Computed values

Task: estimate the r2SCAN-D4//ωB97X-D3(BJ) result for the gas-phase ligand exchange SiH(N(CH3)2)3 + AlH3 → SiH2(N(CH3)2)2 + AlH2(N(CH3)2) (remark: not checked against measurements).
Answer: reaction enthalpy ΔH<sub>r</sub> (298 K) -32.2 kJ mol⁻¹

Task: estimate the r2SCAN-D4//rev-vdW-DF2 result for solid Cu(C7H11N2)2 (C7H11N2 has SMILES CC([NH-])=CC1=NCCC1) (molecular crystal, space group P-1, 2 formula units per primitive cell) (remark: the same calculation in rev-vdW-DF2 missed its lab check on differences between like compounds; melting and decomposition are ignored; this method overstates metal-organics' vapor pressures, on average over tenfold).
Answer: common logarithm of the equilibrium vapor pressure in Pa at 25 °C -4.7, common logarithm of the equilibrium vapor pressure in Pa at 125 °C 1.1, common logarithm of the equilibrium vapor pressure in Pa at 175 °C 3.0, common logarithm of the equilibrium vapor pressure in Pa at 225 °C 4.5 and sublimation point at 1 Torr 424 K

Q: What does DFT-HSE06 give for a Ga vacancy near the interface of Al2O3 on GaN(0001) (3.4 Å into the GaN from interface 1, the Ga face, (0001), of GaN against Al2O3, at a site bonded to 4 N) (remark: one site in one model; a metastable level; the defect moves or rebonds away from this site; includes a wider rearrangement of the stack; not converged with the cell's size; this method missed its lab check)?
A: The ε<sub>vert</sub>(+1→+2) − E<sub>VBM</sub>(GaN) is 2.05 eV, the structural relaxation energy after vertical charging, q = +1 to q = +2 is 0.99 eV and the configuration-coordinate difference ΔQ between the +2 and +1 charge states is 1.8 amu^½ Å.

Q: What does DFT-HSE06 give for one added water molecule (whole or as two hydroxyls) in amorphous In-Ga oxide (In:Ga = 1:5) (at a site beside a void where it rests at charge 0 as two hydroxyls, with O bonded to Ga at 1.88 Å, Ga at 1.90 Å, and O bonded to Ga at 1.96 Å, Ga at 2.10 Å) (remark: a learned potential made the glass; not checked against measurements, and a related check on crystals missed; one site in one model)?
A: The total energy of the two-hydroxyl configuration minus that of the molecular configuration is -0.35 eV.

Q: What does a collision-limit estimate on ωB97M(2)//PBE0-D3(BJ) give for the gas-phase reaction CoCl2(NH2Me) → CoCl2 + MeNH2 (remark: not checked against measurements)?
A: The upper-bound log10 k(p→∞) at 200 °C, with k in s⁻¹ is 3.6, the upper-bound log10 k(p→∞) at 300 °C, with k in s⁻¹ is 5.9 and the upper-bound log10 k(p→∞) at 400 °C, with k in s⁻¹ is 7.5.

Task: estimate the DFT-HSE06 result for the Ga<sub>Zn</sub>-v<sub>Zn</sub> associate in wurtzite zinc monoxide (No. 186) (charge 0, spin 1/2, about C1 symmetry, nucleus: Zn with 4 O at 1.97 to 1.98 Å, 3.55 Å from the atom with the most spin).
Answer: C<sub>Q</sub>(⁶⁷Zn) -1.15 MHz, EFG asymmetry parameter η 0.55, atomic spin population (Voronoi partitioning) -0.001 electrons, N<sub>p</sub>↑ − N<sub>p</sub>↓ in the atom's PAW sphere -0.001 electrons and N<sub>d</sub>↑ − N<sub>d</sub>↓ in the atom's PAW sphere 0.001 electrons

Q: What does PBE0-D3(BJ)//ωB97X-D3(BJ) give for the gas-phase dissociative ionization e⁻ + Ru(allyl)I(CO)2 → Ru(allyl)I(CO)⁺ + CO + 2 e⁻ (remark: not checked against measurements)?
A: The thermodynamic threshold (T = 0 K) is 9.36 eV.

Q: What does B3LYP-D4/C-PCM give for the first transition state in the aqueous cleavage of the B-N bond of B(OH)2-NHB(NH2)2 (a cluster model of boron nitride) by H3PO4 (3 further explicit waters, etchant at 1 mol/L, associative path; at this point: B-O forms)?
A: The B–N distance to the leaving group is 1.476 angstrom, the imaginary frequency magnitude is 207 cm⁻¹, the length of the forming B–O bond is 1.924 angstrom and the attack angle relative to the bond to the leaving group is 100 °.